First-principles data

wurtzite AlN (space group P63mc), N on Al's site, charge +3, spin 1/2, about Cs symmetry, nucleus: Al with 4 N at 1.88 to 1.90 Å, 4.6 Å from the atom with the most spin, mean of 2 alike by HSE (remark: the isotropic part lacks core polarization) → principal ²⁷Al hyperfine value (smallest in size) 4.17 MHz, principal ²⁷Al hyperfine value (middle in size) 4.18 MHz, principal ²⁷Al hyperfine value (largest in size) 7.75 MHz
α-Al$_2$O$_3$, Ge–H defect pair (Ge$_{Al}$–H$_{i}$), charge -1, spin 1/2, about C3 symmetry, nucleus: Al with 6 O at 1.90 to 1.93 Å, 2.99 Å from the atom with the most spin by HSE (remark: the isotropic part lacks core polarization) → principal ²⁷Al hyperfine value (smallest in size) -2.42 MHz, principal ²⁷Al hyperfine value (middle in size) -4.61 MHz, principal ²⁷Al hyperfine value (largest in size) -4.61 MHz
diamond cubic Si (space group Fd-3m), Al on Si's site next to interstitial Ni, charge 0, spin 1/2, about Cs symmetry, nucleus: Al with 1 Ni at 2.36 Å and 4 Si at 2.39 to 2.56 Å, part of the defect, 2.36 Å from the atom with the most spin by HSE (remark: the isotropic part lacks core polarization) → principal ²⁷Al hyperfine value (smallest in size) -7.05 MHz, principal ²⁷Al hyperfine value (middle in size) -7.85 MHz, principal ²⁷Al hyperfine value (largest in size) 32.2 MHz
quartz (SiO$_2$) (space group P3$_2$21, no. 154), Al–As defect pair (Al$_{Si}$–As$_{Si}$), charge -1, spin 1/2, about C1 symmetry, nucleus: Al with 4 O at 1.72 to 1.75 Å, part of the defect, 3.15 Å from the atom with the most spin by HSE (remark: this charge is never the stable one; the isotropic part lacks core polarization) → principal ²⁷Al hyperfine value (smallest in size) -1.20 MHz, principal ²⁷Al hyperfine value (middle in size) -1.68 MHz, principal ²⁷Al hyperfine value (largest in size) -2.30 MHz